Calculated properties

Formula  Symmetry  System  Theory  Result
GaSCl  Amm2, No. 38  (001) in-plane biaxial strain of +1.5%  r²SCAN+D4  volume 27 Å³ per atom
BaZrTiO5  C2/c, No. 15  -  DFT-r2SCAN  mean distance from the Ti site to its 4 nearest neighbours 1.830 Å